Computed values

According to BLYP, Al$_{2}$InNAs$_{2}$ (Imm2, No. 44) (-1.5% (100) biaxial strain) has a volume of 21 Å³ per atom. According to PET-OMAD-S+D3(BJ) (machine-learned potential), 1T-HfS$_{2}$ (at p = 2 GPa) has a volume of 19 Å³ per atom. According to r²SCAN, Ru$_{3}$ZrB (Pm$\bar{3}$m, No. 221) has a density of states within about 0.2 eV of the Fermi level of 0.441 states/eV per atom, a Drude plasma energy (mean over directions) of 4.548 eV and a resistivity times mean free path, ρλ (mean over directions) of 13.03 10⁻¹⁶ Ω m². According to LDA, Ag$_{7}$Ir (Fm$\bar{3}$m, No. 225) has a lowest optical phonon at the zone centre (negative if imaginary) of 84.22 cm⁻¹. According to B1WC, spinel Ga$_{2}$ZnO$_{4}$ (Fd$\bar{3}$m, No. 227) has a theoretical smallest direct gap of 4.290 eV. According to HSE06, ZnLa$_{4}$ (I4/mmm, No. 139) has a theoretical band gap of 0.0 eV. At the HSEsol level, YMoN3 (Ama2) shows a theoretical smallest direct gap of 2.280 eV. At the r²SCAN level, Lu$_{5}$Y$_{3}$O$_{4}$ (C2, No. 5) shows a density of 8.812 g/cm³, a mean distance to the nearest neighbour of 2.322 Å, a lattice constant a of 6.611 Å, a lattice constant b of 10.41 Å, a lattice constant c of 6.606 Å and a β of the conventional cell of 91.29 °. At the r²SCAN level, Cu$_{3}$AgRu$_{2}$ (Amm2, No. 38) shows a longest distance from Ru to its first shell of neighbours of 2.876 Å. At the WC level, InAl2N3 (P3m1) (-2% uniaxial strain along [0001]) shows a volume of 12 Å³ per atom. According to PBEsol, SrCa2Zr3N6 (C2/m) (remark: doubtful) has an electron effective mass of 0.23 electron masses. According to r²SCAN+SOC, Rh$_{7}$Ti (Fm$\bar{3}$m, No. 225) (+1% (001) biaxial strain) has a volume of 14 Å³ per atom.